Calculated properties

We ran r2SCAN meta-GGA on BaLa₂O₄ (space group Pnma, No. 62) and found that its calculated Eg^dir is 3.69 eV.